First-principles data

[r2SCAN+rVV10] ordered KPbAs0.5P0.5 (space group R3m): electron effective mass = 0.19 m_e
[TASK] C38H22 (space group P2_1/c) (remark: doubtful: the result may have an error that comes from the set-up or the analysis): electron effective mass = 3.80 m_e
[mBJ] ordered Sn0.2Ge0.8Te (space group Cm), -2% uniaxial strain along [100] (remark: doubtful): electron effective mass = 0.08 m_e
[r2SCAN+D3(BJ)] orpiment (As2S3), -3.6% uniaxial strain along [001], other dimensions held: electron effective mass = 1.04 m_e
[r2SCAN+D3(BJ)] C2Cl6Se (space group P2_1/m), at 3 GPa (remark: doubtful): electron effective mass = 1.43 m_e
[vdW-DF-cx] MgPbSe3Zn (space group P6_3mc), at 6 GPa: electron effective mass = 0.51 m_e
[LAK] NaSbTe2 (space group Amm2), P1 order with 50% unlike pairs: electron effective mass = 0.17 m_e
[DFT (PBEsol)] O4TaY (space group P-4m2), at 10 GPa (remark: doubtful): electron effective mass = 0.88 m_e
[r2SCAN+rVV10] C4H11NO2Se (space group Pmn2_1), on the lattice of C4H11NO2S: electron effective mass = 1.00 m_e
[PBEsol+U] RbCuF6 (space group R-3) (remark: doubtful): electron effective mass = 4.54 m_e
[r2SCAN+D3(BJ)] C8H5ClN4 (space group P-1), +1% biaxial strain in the (001) plane (remark: doubtful): electron effective mass = 3.60 m_e
[DFT-LDA] NbO4Rb3 (space group I-42m): electron effective mass = 0.55 m_e
[HSE06 hybrid DFT] KInCl3 (space group R3): electron effective mass = 0.62 m_e
[r2SCAN meta-GGA] LiScPb2O6 (space group R3): electron effective mass = 0.42 m_e
[r2SCAN meta-GGA] pyrochlore Ge2In2O7, -1.5% biaxial strain in the (111) plane: electron effective mass = 0.23 m_e
[HSE06 hybrid DFT] chalcopyrite AgGaS2 (space group I-42d): electron effective mass = 0.19 m_e
[r2SCAN meta-GGA] γ-Si3N4 (space group Fd-3m): electron effective mass = 0.38 m_e [experiment: Si3N4 (amorphous): electron mass = 0.5 m_e (film, approximate value)]
[TASK] KRuAlH6 (space group P312): electron effective mass = 0.88 m_e
[vdW-DF-cx] ordered Cd0.5Zn0.5Se0.75Te0.25 (space group C2): electron effective mass = 0.07 m_e
[DFT (PBEsol)] BiCl6KMg (space group P312), at 3 GPa (remark: doubtful): electron effective mass = 1.09 m_e
[HSE06+D3] ordered AlSBr0.25Cl0.25I0.5 (space group P1) (remark: doubtful): electron effective mass = 0.55 m_e
[DFT (PBEsol)] Zn2SSe (space group R3m), at 4.5 GPa: electron effective mass = 0.15 m_e
[r2SCAN+rVV10] trigonal Bi2Ge2Te5: electron effective mass = 0.11 m_e
[r2SCAN+D3(BJ)] C8H12S4 (space group P-1): electron effective mass = 2.50 m_e